Computed values

| compound | space group | system | theory | remark | isotropic part of the ¹³⁹La hyperfine tensor [MHz] | b(¹³⁹La) (A∥ = a_iso + 2b) [MHz] |
|---|---|---|---|---|---|---|
| hexagonal La2O3 | P-3m1 | substitutional Al impurity at the La site, charge -1, spin 1/2, about Cs symmetry, nucleus: La with 7 O at 2.32 to 2.73 Å, 3.86 Å from the atom with the most spin, mean of 2 alike | PBEsol on HSE06 geometries | hardly checked against measurements for such a metal; the cell is far too small for this state; the orbital term is left out, and may be large; the isotropic part lacks core polarization | 21.4 | -0.35 |